* K on Ti's site in amorphous TiN, mean over sites: DFT (r2SCAN) (remark: not checked against measurements; a learned potential made the glass; some hops differ from the host atom's; only 2 sites gave a value; sites were chosen for an easy hop of the host's atom) E_bind to an adjacent Ti vacancy (> 0 for attraction) -0.02 eV, ΔQ relative to Ti self-diffusion (ΔEm − Eb, vacancy mechanism, Eb > 0 for attraction) 0.01 eV
* substitutional Li on the Ti site in amorphous Ti₄₂Si₈N₅₀, mean over sites: PBEsol on r2SCAN geometries (remark: not checked against measurements; a learned potential made the glass; some hops differ from the host atom's; only 2 sites gave a value; sites were chosen for an easy hop of the host's atom) E_bind to an adjacent Ti vacancy (> 0 for attraction) 0.35 eV, ΔQ relative to Ti self-diffusion (ΔEm − Eb, vacancy mechanism, Eb > 0 for attraction) -1.28 eV
* substitutional Re on the Ti site in amorphous Ti₃₅Al₁₅N₅₀, mean over sites: RPBE on r2SCAN geometries (remark: not checked against measurements; a learned potential made the glass; some hops differ from the host atom's; some hops don't start from their lowest state; sites were chosen for an easy hop of the host's atom) E_bind to an adjacent Ti vacancy (> 0 for attraction) -0.01 eV, ΔQ relative to Ti self-diffusion (ΔEm − Eb, vacancy mechanism, Eb > 0 for attraction) 0.31 eV
* Au on Ti's site in amorphous Ti35Al15N50, mean over sites: RPBE on r2SCAN geometries (remark: not checked against measurements; a learned potential made the glass; some hops differ from the host atom's; only 1 site gave a value; sites were chosen for an easy hop of the host's atom) E_bind to an adjacent Ti vacancy (> 0 for attraction) -0.19 eV, ΔQ relative to Ti self-diffusion (ΔEm − Eb, vacancy mechanism, Eb > 0 for attraction) 0.05 eV
* Ge on Ti's site in amorphous Ru50Ti50, mean over sites: RPBE on r2SCAN geometries (remark: not checked against measurements; a learned potential made the glass; only 1 site gave a value; sites were chosen for an easy hop of the host's atom) E_bind to an adjacent Ti vacancy (> 0 for attraction) 0.24 eV, vacancy exchange barrier with a neighboring Ti vacancy 0.84 eV
* substitutional In on the Ti site in amorphous Ti₄₂C₁₇N₄₁, mean over sites: RPBE on r2SCAN geometries (remark: not checked against measurements; a learned potential made the glass; some hops differ from the host atom's; sites were chosen for an easy hop of the host's atom) E_bind to an adjacent Ti vacancy (> 0 for attraction) 0.47 eV